ZnCu2Pd2 (space group I4/mmm) / optB88-vdW / density of states within about 0.2 eV of the Fermi energy: 0.247 states/eV per atom